The (001) surface plane of Hg₂GeTe₄ (I4̄, no. 82) was studied in r2SCAN+rVV10 (remark: may be polar), where its surface energy equals 0.6 J m⁻².

Within r²SCAN, the (100) surface plane of Mn-Ni-Al compound Mn₇Ni₄Al₅ (P4̄3m, no. 215) is found to have a surface energy of 1.8 J m⁻².